crystal; system; functional; remark; result
the gas-phase reaction Si(OMe)4 + H2S → Si(OMe)3(SH) + MeOH; -; CCSD(T)//PBE0-D3(BJ); "not checked against measurements; the barrier from the reactants' complex may be much higher"; activation enthalpy at 298 K (one step, from separated reactants) 131.5 kJ/mol
gas-phase reaction Co(acac)(C2H4)2 + H2 → CoH(C2H4)2 + Hacac; acac: acetylacetonato; ωB97M-V//PBE0-D3(BJ); "not checked against measurements; the saddle lies below the separated products; a ground state's spin is unsure; oxidative addition wasn't searched"; "activation enthalpy at 298 K (one step, from separated reactants) 119.8 kJ/mol; Gibbs energy of activation at 298 K and 1 bar (one step, from separated reactants) 150 kJ/mol; Gibbs energy of activation at 500 K and 1 bar (one step, from separated reactants) 174 kJ/mol; Gibbs energy of activation at 700 K and 1 bar (one step, from separated reactants) 199 kJ/mol"